Calculated properties

r2SCAN meta-GGA run on EuTaO4 [I41/amd] finished: average volume per atom = 15.2 Å³ per atom
r2SCAN meta-GGA run on CuFeSeS [Pna21] finished: average volume per atom = 19.6 Å³ per atom
r²SCAN+rVV10 run on K2SiAs2 [Ibam] finished: average volume per atom = 29.0 Å³ per atom
r2SCAN meta-GGA run on Li4CuZnO4 [Pmm2] finished: average volume per atom = 9.6 Å³ per atom